Simulation summary

| Formula | Space group | System | Theory | Result |
|---|---|---|---|---|
| CaMg | Cmmm | - | PBEsol | bulk modulus B 27 GPa |
| TiPtAuLi | I-4m2, No. 119 | cell parameters taken from TiPtAuCu | r2SCAN | wavenumber of the lowest-lying optical phonon at the Brillouin zone centre (negative if imaginary) 78.10 1/cm; phonon resistivity ρph perpendicular to c at T = 300 K 24.23 μΩ·cm; c-axis ρe-ph at 300 K 63.35 μΩ·cm; λ 0.158; electron mean free path at 300 K 16.67 nm |